First-principles data

crystal, symmetry, case, theory, remark, result
silver lead diphosphate, P1̄, -, DFT (PBEsol), -, distance from O to its farthest first-shell neighbor 1.635 Å
monoclinic Li₂MnO₃, -, under uniaxial strain of +0.75% in the [100] direction, DFT (PBEsol), not the ground state, distance from O to its farthest first-shell neighbor 2.159 Å; average transverse strain -0.141 %
cadmium metastannate, C2/m, "(100) biaxial strain, ε = +0.8%", DFT (PBEsol), -, distance from O to its farthest first-shell neighbor 2.285 Å; εzz (z normal to the (100) plane) -0.579 %
indium sesquioxide, Pbca, "(001) biaxial strain, ε = -1.5%", DFT (PBE), -, distance from O to its farthest first-shell neighbor 2.346 Å; εzz (z normal to the (001) plane) 1.648 %
monoclinic tungstic oxide, P2₁/c, "(100) biaxial strain, ε = -1.2%", DFT (PBEsol), doubtful: the result may have an error that comes from the set-up or the analysis, distance from O to its farthest first-shell neighbor 2.062 Å
NaLi₇O₄, Cm, "(010) biaxial strain, ε = +1%", DFT (PBEsol), -, distance from O to its farthest first-shell neighbor 2.317 Å; εzz (z normal to the (010) plane) -0.539 %
Sr2ScNbO6, Amm2, +3% biaxial strain in the (010) plane, DFT (PBEsol), -, distance from O to its farthest first-shell neighbor 2.211 Å; εzz (z normal to the (010) plane) -1.809 %
AuO2, Fmmm, -3% biaxial strain in the (001) plane, r2SCAN+rVV10, -, distance from O to its farthest first-shell neighbor 1.947 Å; εzz (z normal to the (001) plane) 3.081 %
germanium oxide, C222₁, "(001) biaxial strain, ε = -2%", DFT (PBEsol), -, distance from O to its farthest first-shell neighbor 1.756 Å; εzz (z normal to the (001) plane) 0.893 %
GaIn₃O₆, Pm, under uniaxial strain of +1% in the [100] direction, DFT (PBEsol), -, distance from O to its farthest first-shell neighbor 2.307 Å; average transverse strain -0.365 %
MgZn₂O₃, Cmc2₁, "(010) biaxial strain, ε = +1%", DFT (PBE), -, distance from O to its farthest first-shell neighbor 2.025 Å; εzz (z normal to the (010) plane) -1.015 %
Pb3ZrTi2O9, Cmmm, -, r2SCAN meta-GGA, -, distance from O to its farthest first-shell neighbor 2.100 Å
Hf2ZrTiO8, Pmm2, at 4.5 GPa, DFT (PBEsol), -, distance from O to its farthest first-shell neighbor 2.565 Å; ΔV/V0 -2.387 %
ferroelectric sodium nitrite, -, under uniaxial strain of -0.8% in the [001] direction, DFT (PBEsol), -, distance from O to its farthest first-shell neighbor 1.267 Å; average transverse strain 0.165 %
NaVO₂, C2/m, "(001) biaxial strain, ε = -1%", DFT (PBEsol), -, distance from O to its farthest first-shell neighbor 2.043 Å; εzz (z normal to the (001) plane) 0.601 %
WIr₃O₈, C2/m, "(100) biaxial strain, ε = -0.75%", DFT (PBEsol), -, distance from O to its farthest first-shell neighbor 2.043 Å